DFT results

Q: What does HSE give for extra O atom at an interstitial site near the amorphous HfO$_2$/amorphous In$_3$GaZn$_2$O$_8$ interface (5.1 Å into the amorphous HfO2 from interface 1, bonded to 3 Hf + 1 O at charge +2, bonded to 3 Hf at charge -2) (remark: one site in one model; one charge is only metastable; the glass itself may hold the carrier; the defect moves or rebonds away from this site; a charge may be bound only by the small cell; this method missed its lab check; includes rebonding)?
A: The vertical level above valence band of amorphous In3GaZn2O8 (charge +1 to 0) is 1.15 eV, the relaxation energy after the vertical transition (charge +1 to 0) is 1.51 eV and the mass-weighted displacement ΔQ between the charge states (+1/0) is 5.3 amu^½ Å.